DFT results

- MgO, complex of B incorporated on the Mg sublattice and N incorporated on the O sublattice, charge +1, spin 1/2, about Cs symmetry, nucleus: Mg with 5 O at 2.04 to 2.13 Å and 1 N at 2.25 Å, 2.25 Å from the atom with the most spin, mean of 2 alike: hybrid DFT (HSE06) (remark: this charge is never the stable one) C<sub>Q</sub>(²⁵Mg) 4.28 MHz, asymmetry parameter of the electric-field-gradient (EFG) tensor 0.74, net spin within the atom's Voronoi cell 0.008 electrons, l = 0 projected spin population in the atom's PAW sphere -0.001 electrons, p-orbital spin population in the atom's PAW sphere 0.001 electrons, atomic d spin population ρ<sub>d</sub> (PAW sphere) 0.001 electrons